In2MoO3 in P-1
functional: r2SCAN
remark: the magnetic order is undecided
magnetization M: 0.00 μ_B/atom

InFeBaO4 in Pc, monoclinic
functional: r²SCAN+U
magnetization M: 0.00 μ_B/atom

Nb8Ru2Ba6LiO30 in Amm2, orthorhombic
functional: r2SCAN
magnetization M: 0.00 μ_B/atom

Ba2AsO4F in I-42d, tetragonal
functional: r2SCAN
magnetization M: 0.00 μ_B/atom

AgLuBaTe3 in P21/m, monoclinic
functional: r²SCAN+rVV10
magnetization M: 0.00 μ_B/atom

ReWTa in I4mm, tetragonal
functional: r2SCAN
magnetization M: 0.00 μ_B/atom

ZrZnBi2O6 in P-3m1, trigonal
functional: r²SCAN+rVV10
magnetization M: 0.00 μ_B/atom

Mg3O5Te in P63mc, hexagonal
functional: r²SCAN+rVV10
magnetization M: 0.00 μ_B/atom